Simulation summary

HSE06 on r2SCAN geometries gives an O atom (bonded to 1 Ga and 2 Zn; 2.88 Å from the defect) at interstitial H (charge +1; as a hydroxyl; nearest metals Zn at 2.6 Å, In at 2.6 Å, In at 2.7 Å, Zn at 2.9 Å and Zn at 3.1 Å) in amorphous InGaZnO4 of low density (5.24 g/cm³) (remark: such values missed their lab check; a learned potential made the glass) a ¹⁷O quadrupole coupling constant (C_Q) of -4.81 MHz.